[r²SCAN] Y in P63/mmc, (11-20) surface, 16.6 Å slab, relaxed in the 1×1 cell, cut between atomic planes 1.84 Å apart (remark: a lower, probably false magnetic state was set aside): work function = 3.03 eV; vs observed: Y (hcp, P63/mmc): work function = 3.1 eV (polycrystal)
[r²SCAN on HSE06 geometries] theta-alumina, Ga atom occupying an Al lattice site next to a N atom occupying an O lattice site (GaAl–NO), charge 0, spin 1/2, on the Al site with 4 O at a mean 1.77 Å and the O site with 3 Al at a mean 1.79 Å, about C1 symmetry, nucleus: N with 2 Al at 1.82 to 1.90 Å and 1 Ga at 1.85 Å, part of the defect and with the most spin: quadrupole coupling eQVzz/h of ¹⁴N = 5.00 MHz, net spin on the atom (in its Voronoi cell) = 0.845 electrons
[r²SCAN+rVV10] α-cristobalite SiO2(101) with 4.9 single silanols per nm², band of the bend of CH bonded to two C and Ru (mixed with the skeletal bend at CH bonded to two C and Ru; the 6th highest in wavenumber of 6 such; 5 modes per cell) at the reacting site before the step O-Ru(C5H5)(CO)2* + H2O → O-Ru(OH)(CO)2* + CpH (earlier: RuCpEt(CO)2 binds at O-H and loses Et as C2H6), 1.6 nm² cell (remark: not checked against measurements): infrared intensity (per cell, field normal to the surface) = 14 km/mol
[TASK] a Si vacancy near the interface of pseudomorphic Si0.5Ge0.5 on Si(001), 3.4 Å into the Si from interface 1 (remark: one site in one model; the defect moves or rebonds away from this site; the same calculation in HSE06 missed its lab check): transition level above valence band of Si0.5Ge0.5 (0/-1) = 0.09 eV, transition level above valence band of Si0.5Ge0.5 (-1/-2) = 0.19 eV